Crystal; Space group; Case; Theory; Remark; E_surf [J/m^2]
MgNbO6Ta(100) surface; P-42_1m; 9.5-Å-thick slab; SCAN; doubtful: it includes the strain energy of another functional's geometry; 1.18
RuIr; Pmmn; (001) surface, 4.7 Å film; rev-vdW-DF2; doubtful: it includes the strain energy of another functional's geometry; 4.06